Computed values

Crystal	System	Theory	Hirshfeld charge on W [e]	W Hirshfeld spin population
gaseous W(C2Me2)(CO)5⁻	doublet, in loosely held pieces, anion of: (2-butyne)pentacarbonyltungsten	ωB97X-D3(BJ)	0.00	0.24